crystal & symmetry & theory & remark & ΔH$_{mix}$ relative to Nb$_4$Ru$_5$Co (C2/m) and Ta$_4$Ru$_5$Co (C2/m) [meV per atom] \\
\hline
TaNb$_3$Ru$_5$Co & #8 & GAM & doubtful: it includes the strain energy of another functional's geometry & -1.931 \\